Computed values

At the r²SCAN level, amorphous Al90La10 oxide (remark: a learned potential made the glass) shows a dielectric constant κ (static) of 11.070. According to r²SCAN, non-crystalline SiO2-TiO2-Al2O3 (26.5 mol% TiO2 and 5.8 mol% Al2O3, balance SiO2) (remark: a learned potential made the glass) has a dielectric constant κ (static) of 5.593.